Simulation summary

DFT (LDA) gives Al$_{3}$P$_{2}$As (space group I$\bar{4}$m2) (remark: without LO-TO splitting) a maximum zone-center phonon frequency (no LO-TO splitting) of 443 cm-1.